At the PBEsol (partly with r2SCAN force constants) + T-matrix and Boltzmann transport level, Cu on Si's site in 4H-SiC in P63mc (4H polytype, hexagonal (h) Si site, charge -2, 1 unpaired electron, no free-carrier scattering, 1e20 defects/cm³) (remark: the same calculation in r2SCAN missed its lab check on dopants that give free carriers; the defect's scattering is probably a little low; leaves out scattering by the defect's spin or reorientation; rough, as its electronic state depends on the k-points; sensitive to a small gap between the defect's levels) shows an average rate of phonon scattering by defects at 2 THz from bond-stiffness changes alone of 1.3 ns⁻¹, an average rate of phonon scattering by defects at 3 THz from bond-stiffness changes alone of 8.2 ns⁻¹, an average rate of phonon scattering by defects at 4 THz from bond-stiffness changes alone of 37 ns⁻¹, an average rate of phonon scattering by defects at 6 THz from bond-stiffness changes alone of 210 ns⁻¹, an average rate of phonon scattering by defects at 8 THz from bond-stiffness changes alone of 160 ns⁻¹ and an average rate of phonon scattering by defects at 12 THz from bond-stiffness changes alone of 110 ns⁻¹.